Calculated properties

With DFT (r2SCAN), we obtain for Sr4Mg3Ir2 in C2/m a ΔH_f of -0.21 eV per atom.
With hybrid DFT (HSE06), we obtain for Cs5RbH6 in C2/m a calculated VBM–CBM gap of 3.28 eV.
Calculations on Pb4MnSb3O13 in Cm with hybrid DFT (HSE06) yield a calculated VBM–CBM gap of 1.88 eV.
With DFT (r2SCAN), we obtain for Y2Rh4Ga3 in Cmce a CIE L* of 79, an a* (CIELAB colour) of 1, a CIELAB yellow-blue coordinate b* of 2 and a CIELAB chroma of 2.
Calculations on CsLi2BrCl2 in Cmcm with r2SCAN+rVV10 yield an average QTAIM charge of Cs of 0.88 e, an average QTAIM charge of Li of 0.89 e, an average QTAIM charge of Br of -0.88 e and an average QTAIM charge of Cl of -0.89 e.
With r2SCAN shifted to the HSE06 gap, we obtain for CuInMo2O8 in C2/c a refractive index extrapolated to infinite wavelength of 2.99, an optical permittivity ε_opt of 8.91, a refractive index at 589 nm of 3.23, an optical birefringence (λ → ∞) of 0.593, a birefringence value (Δn) at λ = 589 nm of 0.609 and an absorption threshold for vertical transitions at α = 1 μm⁻¹ of 1.30 eV.
Calculations on Cs2AgVCl6 in C2/m with hybrid DFT (HSE06) yield a calculated direct gap E_g^dir of 2.55 eV.
With r2SCAN+rVV10, we obtain for CsTlTe2Se4 in I-42m a ΔH_f of -0.37 eV per atom.
With DFT (r2SCAN), we obtain for Au7Ga in Fm-3m a reflectivity at 450 nm of 52 %, a reflectivity at 550 nm of 63 %, a reflectivity at 633 nm of 72 % and a reflectivity at 650 nm of 73 %.
Calculations on Ca2RhPt3Ga4 in P-4m2 with DFT (r2SCAN) yield a width of the photon-energy range with hyperbolic dispersion of 0.00 eV and a mean ε2 over 800–2500 nm (interband only, no Drude term) of 46.
With DFT (r2SCAN), we obtain for Ca5PdZn4 in P4/mmm a reflectivity at 450 nm of 50 %, a reflectivity at 550 nm of 51 %, a reflectivity at 633 nm of 70 % and a reflectivity at 650 nm of 73 %.
With r2SCAN shifted to the HSE06 gap, we obtain for PaVO4F in C2/m a calculated optical absorption onset relative to E_g of 0.06 eV, an absorption threshold for vertical transitions at α = 10 μm⁻¹ of 2.59 eV, a 589 nm absorption coefficient due to k-conserving transitions of 0.00 per μm and a photovoltaic efficiency limit of a 0.5 μm film from direct optical transitions of 11.4 %.